DFT results

Formula  Space group  Functional  Computed band gap [eV]
Na7VO6  P213  r2SCANh  3.31